DFT results

At the r2SCAN level, AuPSn2 in R3m shows an interband ε2 (0.5 eV) of 61, an interband ε2 (0.75 eV) of 53, an interband ε2 (1 eV) of 46, an interband ε2 (1.25 eV) of 51, an interband ε2 (1.5 eV) of 44 and an interband ε2 (2 eV) of 26.

According to r2SCAN, CaCo4Sc in F-43m has an interband ε2 (0.5 eV) of 27, an interband ε2 (0.75 eV) of 41, an interband ε2 (1 eV) of 63, an interband ε2 (1.25 eV) of 48, an interband ε2 (1.5 eV) of 28 and an interband ε2 (2 eV) of 24.

At the r2SCAN level, Au9In4 in P-43m shows an interband ε2 (0.5 eV) of 105, an interband ε2 (0.75 eV) of 119, an interband ε2 (1 eV) of 81, an interband ε2 (1.25 eV) of 50, an interband ε2 (1.5 eV) of 35 and an interband ε2 (2 eV) of 18.

At the r2SCAN level, Au6Ge2Zn in C2/m shows an interband ε2 (3 eV) of 10 and an interband ε2 (5 eV) of 5.3.

At the r2SCAN level, LaPd2As2 in P4/nmm shows an interband ε2 (3 eV) of 11 and an interband ε2 (5 eV) of 7.9.

According to r2SCAN, YGaSi in Imma has an interband ε2 (3 eV) of 15 and an interband ε2 (5 eV) of 9.3.

At the r2SCAN level, Ag8Ga2Zn in C2/m shows an interband ε2 (0.5 eV) of 99, an interband ε2 (0.75 eV) of 55, an interband ε2 (1 eV) of 34, an interband ε2 (1.25 eV) of 23, an interband ε2 (1.5 eV) of 17 and an interband ε2 (2 eV) of 12.

At the r2SCAN level, Al2GeMo3Si3 in C2 shows an interband ε2 (3 eV) of 19 and an interband ε2 (5 eV) of 20.